* ordered Ti1.5Zr0.5NbN3 (P3m1), at 8 GPa: DFT-r2SCAN DOS near EF (about ±0.4 eV) 0.406 states/eV per atom